Simulation summary

When interstitial O near the interface of amorphous SiO2 on amorphous InGaZnO4 (4.7 Å into the amorphous InGaZnO4 from interface 1, bonded to 1 In + 1 O + 1 Zn at charge +2, bonded to 1 Ga + 1 In + 1 Zn at charge -2) is calculated with HISS (remark: one site in one model; not converged with the cell's size; the same calculation in HSE06 missed its lab check), the transition level above valence band of amorphous InGaZnO4 (0/-2) is 2.51 eV.